Calculated properties

With r²SCAN+U+rVV10, we obtain for VSiF7 (P-1, #2) a volume of 13.6 Å³ per atom.
Calculations on Cu9Ge (C2, #5) with r²SCAN yield a volume of 11.8 Å³ per atom.
With r²SCAN, we obtain for Mn4CuGa (P4/mmm, #123) a volume of 13.9 Å³ per atom.
With r²SCAN+rVV10, we obtain for Ag2TiNbS4 (P6_3/mmc, #194) a volume of 18.1 Å³ per atom.
With r²SCAN, we obtain for TaOs3 (Pm-3m, #221) a volume of 14.9 Å³ per atom.
Calculations on Ag3ZrNbS5 (P4mm, #99) with r²SCAN+rVV10 yield a volume of 18.6 Å³ per atom.
Calculations on Sc2In2N3 (R-3m, #166) with r²SCAN yield a volume of 14.8 Å³ per atom.
Calculations on LiFe(O2)2 (P4_2/n, #86) with r²SCAN+U yield a volume of 13.5 Å³ per atom.
Calculations on ZnNbF6 (Pmn2_1, #31) with r²SCAN yield a volume of 11.9 Å³ per atom.
Calculations on MgIn2Te4 (I-4, #82) with r²SCAN+rVV10 yield a volume of 35.2 Å³ per atom.
With r²SCAN+rVV10, we obtain for YScTe3 (Fdd2, #43) a volume of 32.1 Å³ per atom.
With r²SCAN+U, we obtain for DyVO3 (Pnma) a volume of 11.2 Å³ per atom.
Calculations on ZrNiCu2 (I4/mmm, #139) with r²SCAN yield a volume of 13.8 Å³ per atom.
With r²SCAN, we obtain for Fe2PdAg (P4/mmm) a volume of 14.1 Å³ per atom.
Calculations on Ba2NiAs2 (P2_1/c, #14) with r²SCAN yield a volume of 29.6 Å³ per atom.
With r²SCAN, we obtain for Cr2Cu5Ga3 (P2_1/m, #11) a volume of 12.8 Å³ per atom.